With PET-OMat-S (machine-learned potential), we obtain for SiGe3O8 in P21212 an energy of mixing ΔE_mix (reference states: SiO₂ and GeO₂, both in space group P212121) of 10.12 meV per atom.